Calculated properties

1. clean Mo(110), C atom (in C2H6Al; bonded to 3 H and Al) of the adsorbed product of the step AlMe3 → AlMe2* + Me*, coverage 0.89 per nm²: RPBE ΔSCF on r²SCAN+rVV10 geometries (remark: not checked against measurements; the product may have lower forms) C 1s binding energy plus the adsorbate-free surface's work function, minus the 1s binding energy of C bonded to 3 H and Al in gaseous AlMe3 -1.59 eV
2. bare, unpassivated (100) TiN, C atom (in C8H10O2Ru; bonded to 3 C and Ru; one of 2 alike) of the adsorbed product of the step Ru(dmbd)(CO)3 → Ru(dmbd)(CO)2* + CO* (dmbd = 2,3-dimethylbutadiene), coverage 0.86 per nm²: PBEsol ΔSCF on r²SCAN+rVV10 geometries (remark: not checked against measurements; the product may have lower forms; a charge-transfer final state, so the main line may lie higher) core-level C 1s binding-energy shift (relative to C bonded to 3 C and Ru in gaseous Ru(dmbd)(CO)3, after adding the adsorbate-free surface's work function) -3.15 eV
3. SiO2 on the {0001} faces of 4H-SiC (structural model 4), C atom (bonded to 1 C at 1.57 Å and 3 Si at 1.94 to 1.95 Å; 1.7 Å from the defect's centre; 3.2 Å into the 4H-SiC from the interface at the C face (000-1) of 4H-SiC) at a Si vacancy (charge +1; spin moment 1 μB; 3.9 Å into the 4H-SiC from the interface at the C face (000-1) of 4H-SiC) in a stack: PBEsol ΔSCF on HSE06 geometries (remark: atoms' shifts narrowly missed their lab check; one small model of the interface; the mean of any spin-split line; atoms move off their sites) EB(C 1s) − ⟨EB⟩(C 1s inside defect-free 4H-SiC) 1.16 eV
4. bare, unpassivated (110) RuAl, C atom (bonded to H and 2 C, and to Ru of the surface; one of 2 alike) of intact adsorbed (benzene)(1,3-cyclohexadiene)ruthenium, coverage 1.00 per nm²: RPBE ΔSCF on r²SCAN+rVV10 geometries (remark: not checked against measurements; partly dissociated, with a bond stretched by over 18%; at best metastable, as a reacted form is lower) core-level C 1s binding-energy shift (relative to C bonded to H, 2 C and Ru in gaseous Ru(C6H6)(chd), 1.41, 1.42 and 2.24 Å from its heavy neighbours, after adding the adsorbate-free surface's work function) -1.38 eV
5. TiSi2(001) (Strukturbericht C54, clean surface), C atom (in CO; bonded to O, and to Ti of the surface) of reacted CoCp(CO)2 (split into C5H5Co (on Si and Ti), CO (on Ti) and CO (on Si and Ti)), coverage 0.64 per nm²: RPBE ΔSCF on r²SCAN+rVV10 geometries (remark: not checked against measurements; the thin slab distorts; the surface is metastable, as it has a lower form; other products may be lower) C 1s CLS (ref. C bonded to O and Co in gaseous Co(C5H5)(CO)2, work function of the adsorbate-free surface added) -3.67 eV
6. α-cristobalite SiO2(101) with 4.9 single silanols per nm², C atom (in C7H9Ru; bonded to H, 2 C and Ru; one of 4 alike) of the adsorbed product of the step O-H* + Ru(EtCp)(dmpd) → O-Ru(EtCp)* + Hdmpd (dmpd = 2,4-dimethylpentadienyl), coverage 0.61 per nm²: HSE06 ΔSCF on r²SCAN+rVV10 geometries (remark: not checked against measurements; the product may have lower forms) core-level C 1s binding-energy shift (relative to C bonded to H, 2 C and Ru in gaseous Ru(EtCp)(dmpd), 1.42, 1.43 and 2.20 Å from its heavy neighbours) 0.57 eV
7. α-aluminium oxide, defect pair of a C dopant on an O site and a Ga dopant on an Al site, charge -2, atom: C with 1 Ga at 1.86 Å and 4 Al at 1.88 to 2.01 Å, part of the defect: HSE06 ΔSCF on r²SCAN geometries (remark: such values missed their lab check) C 1s BE shift referenced to the carbon-on-aluminum defect with charge +1 -12.61 eV
8. bare W(110), C atom (bonded to H and 2 C, and to W of the surface; one of 3 alike) of intact adsorbed aniline, coverage 0.88 per nm²: r²SCAN ΔSCF on r²SCAN+rVV10 geometries (remark: not checked against measurements) shift in carbon 1s binding energy, after addition of the substrate's work function before adsorption, from that of carbon bonded to H and 2 C in aniline vapour (1.39 and 1.40 Å from its non-hydrogen neighbours) -0.76 eV, initial-state part of the C 1s shift (relative to C bonded to H and 2 C in gaseous aniline, 1.39 and 1.40 Å from its heavy neighbours, after adding the adsorbate-free surface's work function) 1.85 eV, final-state (screening) part of the C 1s shift (relative to C bonded to H and 2 C in gaseous aniline, 1.39 and 1.40 Å from its heavy neighbours, after adding the adsorbate-free surface's work function) -2.61 eV
9. a-Si3N4 surface at coverages of 4.3 nm⁻² for NH2 and 4.3 nm⁻² for NH, C atom (in C9H10O2Ru; bonded to 2 H, C and Ru) of reacted RuCpEt(CO)2 (inserted into a surface Si-N bond), coverage 0.86 per nm²: PBEsol ΔSCF on r²SCAN+rVV10 geometries (remark: not checked against measurements; one small patch, and a learned potential made the glass; the surface is metastable, as it has a lower form; other products may be lower) core-level C 1s binding-energy shift (relative to C bonded to 2 H, C and Ru in gaseous RuCpEt(CO)2) -2.07 eV
10. AlN (10-10) face with all top aluminum sites singly occupied by NH2 and all top nitrogen sites singly occupied by hydrogen, C atom (in C2H5Al; bonded to 2 H, C and Al) of the adsorbed product of the step N-H* + N-AlEt2* → (N)2AlEt* + C2H6 (earlier: AlEt3 monomer binds at N-H and loses Et as C2H6), coverage 1.08 per nm²: PBEsol ΔSCF on r²SCAN+rVV10 geometries (remark: not checked against measurements; the product may have lower forms) XPS chemical shift of C 1s with respect to C bound to 2 H, C and Al in gaseous triethylaluminium -1.47 eV
11. bare Rh(111), C atom (in C4MoO4; bonded to O and Mo, and to Rh of the surface) of reacted Mo(CO)6 (split into C4MoO4 (on Rh) and 2 × CO (on Rh)), coverage 1.01 per nm²: RPBE ΔSCF on r²SCAN+rVV10 geometries (remark: not checked against measurements; other products may be lower) C 1s core-level shift (work function of the adsorbate-free surface added) with respect to C bound to O and Mo in gaseous molybdenum hexacarbonyl -3.07 eV
12. hydroxylated (-111) face of monoclinic-phase HfO2 bearing 2.3 terminal and 2.3 bridging OH groups per square nanometer, C atom (in C4H13HfN2O; bonded to 3 H and N; one of 4 alike) of the adsorbed product of the step O-Hf(NMe2)3* + H2O → O-Hf(NMe2)2(OH)* + HNMe2 (earlier: Hf(NMe2)4 binds at O-H and loses NMe2 as HNMe2), coverage 0.76 per nm²: r²SCAN ΔSCF on r²SCAN+rVV10 geometries (remark: not checked against measurements; the product may have lower forms) C 1s XPS chemical shift vs. C bonded to 3 H and one N in gaseous tetrakis(dimethylamido)hafnium -0.70 eV, carbon 1s chemical shift (initial-state part, relative to carbon bonded to 3 H and N in TDMAH vapour) 0.52 eV, final-state contribution to the C 1s binding energy shift relative to C bonded to 3 H and N in gas-phase Hf(NMe2)4 -1.22 eV